Simulation summary

rhombohedral SnGa2MgO6 in R3
functional: r²SCAN
remark: signs depend on the cell's orientation
piezoelectric strain coefficient (d11): -1.0 pC/N
piezoelectric strain coefficient (d14): 1.4 pC/N
piezoelectric strain coefficient (d15): 8.3 pC/N
piezoelectric strain coefficient (d22): 1.9 pC/N
piezoelectric strain coefficient (d31): 0.5 pC/N
piezoelectric strain coefficient (d33): 2.8 pC/N